DFT results

a (100)-oriented Rb2CuAuCl6 surface (I4/mmm, tetragonal) (10.5 Å thick film) was studied in PBEsol, where its CBM depth below vacuum equals 5.43 eV. Within TASK, a two-dimensional crystal of ThOI2 (R3m, rhombohedral) (2-layer slab) is found to have a CBM depth below vacuum of 3.59 eV. a (10-11)-oriented Ca2PbBr6 surface (P-31m, trigonal) (9.0 Å thick film) was studied in PBEsol+D3, where its CBM depth below vacuum equals 3.41 eV. The (101) surface of SrBe2P2 (I4/mmm) (10.5 Å film) was studied in HSE06, where its CBM depth below vacuum equals 3.71 eV. A two-dimensional crystal of ordered Sb2S1.5Te1.5 (P2/m, monoclinic) (3-layer slab) was studied in LDA (remark: doubtful: the cells may differ in a second way, such as a distortion that only some of them made, so their differences needn't come from the stated change), where its CBM depth below vacuum equals 5.03 eV. Within PBEsol, a (110)-oriented film of PbO2 (about 9 Å thick, with selenium in place of the outermost oxygen) is found to have a CBM depth below vacuum of 5.76 eV. a (010)-oriented ordered Cd0.8Zn0.2Se0.2Te0.8 surface (Cm, monoclinic) (6.7 Å thick film) was studied in PBEsol, where its CBM depth below vacuum equals 3.77 eV. a (11-20)-oriented CdTiTeO6 surface (P312, trigonal) (7.7 Å thick film) was studied in r2SCAN, where its CBM depth below vacuum equals 5.32 eV. Within PBEsol, a (010)-oriented ordered AlP0.8Sb0.2 surface (Cm, monoclinic) (5.9 Å thick film) is found to have a CBM depth below vacuum of 5.21 eV. a (11-20)-oriented delafossite ScCuO2 surface (R-3m, rhombohedral) (4.8 Å thick film) was studied in HISS, where its CBM depth below vacuum equals 1.43 eV. The (11-20) surface of MgZnS2 (P3m1) (9.7 Å film) was studied in PBEsol+D3, where its CBM depth below vacuum equals 3.41 eV. a (11-20)-oriented LaScO3 surface (P-6m2, hexagonal) (17.8 Å thick film) was studied in HISS, where its CBM depth below vacuum equals 3.89 eV. Within TM, a (11-20)-oriented NaScS2 surface (R-3m, rhombohedral) (7.4 Å thick film) is found to have a CBM depth below vacuum of 3.04 eV. Within LDA, the (100) surface of ScCuOS (P4/nmm) (14.4 Å film) (remark: doubtful: the cells may differ in a second way, such as a distortion that only some of them made, so their differences needn't come from the stated change) is found to have a CBM depth below vacuum of 2.98 eV. Within TASK, the (010) surface of Ga2AlP2Sb (Cm) (8.0 Å film) is found to have a CBM depth below vacuum of 3.66 eV. A two-dimensional crystal of ordered W0.5Mo0.5S0.5Se1.5 was studied in HSE06 (remark: doubtful), where its CBM depth below vacuum equals 3.83 eV. a (010)-oriented Sc2Se3 surface (P21/m, monoclinic) (3.8 Å thick film) was studied in mBEEF, where its CBM depth below vacuum equals 4.33 eV. Within TASK, the (110) surface of LiAlTe2 (I-42d) (6.7 Å film) is found to have a CBM depth below vacuum of 3.04 eV. Within HSEsol+SOC, a (100)-oriented Ga2BAs2Sb surface (Imm2, orthorhombic) (3.9 Å thick film) is found to have a CBM depth below vacuum of 3.61 eV. The (010) surface of InGa2P2Sb (Cm) (4.1 Å film) was studied in sX-LDA, where its CBM depth below vacuum equals 3.72 eV. a (110)-oriented YAlO3 surface (Pmc21, orthorhombic) (11.8 Å thick film) was studied in HSE06, where its CBM depth below vacuum equals 1.81 eV. Within r2SCAN, a (110)-oriented YTaO4 surface (I41md, tetragonal) (12.2 Å thick film) is found to have a CBM depth below vacuum of 3.23 eV. The (11-20) surface of In2GaPSb2 (P3m1) (6.5 Å film) was studied in HSE06, where its CBM depth below vacuum equals 4.31 eV. a (11-20)-oriented ordered Ga0.8Al0.2P surface (R3m, rhombohedral) (5.8 Å thick film) was studied in PBEsol, where its CBM depth below vacuum equals 5.13 eV.